First-principles data

[BLYP] PtMoS4, sheet: E_vac − EF = 4.99 eV
[SevenNet-l3i5 (machine-learned potential)] Ag2GaAlO4 (C2/m, no. 12): formation energy from the elements = -1.50 eV atom⁻¹
[WC] ZrRuSi (P-62m, no. 189), +2.25% shear strain between [1-100] and [11-20]: N(E) within ~0.2 eV of EF = 0.444 states/eV per atom
[PBEsol] Ga2Al2SnO8 (C2/m, no. 12): volume per atom = 11.2 Å3/atom
[r²SCAN] molybdenum(IV) telluride, nanosheet, +0.8% uniaxial strain in its plane, at right angles to a shortest lattice vector: calculated smallest direct gap = 1.103 eV
[PBE] YBO3 (R-3c) (remark: doubtful): mh* (harmonic average over directions) = 1.442 m0
[PBEsol] Hf2TiNiSi4 (Pm, no. 6) (remark: doubtful: it includes the strain energy of another functional's geometry): formation energy from the elements = -0.64 eV atom⁻¹
[rev-vdW-DF2] bismuth oxyselenide (R3m, no. 160): lowest zone-centre optic mode frequency (negative when imaginary) = -29.90 1/cm